| Crystal | Space group | Case | Method | Remark | Result |
|---|---|---|---|---|---|
| Ni$_2$SrSi$_2$N | I4/mmm | neutral antisite Si on the Ni sublattice, calculated in a cell of 30 atoms | OFR2 | - | density of states within about 0.4 eV of the Fermi level 0.344 states/eV per atom |
| GaCr$_4$ | I4/m | vanadium atom occupying a Cr lattice site, V doping level: 12.5% | HSE06 hybrid DFT | doubtful: the average over energy may be far from the value at the Fermi level itself, and can even change the other way | density of states within about 0.4 eV of the Fermi level 0.441 states/eV per atom |
| Sr2Pd2Zn3 | C2/m | (010) surface, 10.3 Å film | r2SCAN meta-GGA | - | mean distance to the nearest neighbour 2.682 Å; distance between the film's outermost nuclei 8.596 Å; shortest distance between two atoms 2.510 Å |
| clausthalite (PbSe) | - | Ta atom occupying a Pb lattice site, 1-in-16 replacement | r2SCAN meta-GGA | - | substitution energy 2.62 eV |